GeGaSbTe₄, substitutional Al on the Ge site in a sheet, substituted fraction x = 1/4
functional: PET-MAD-S 1.6 (machine-learned potential)
substitution energy: -0.91 eV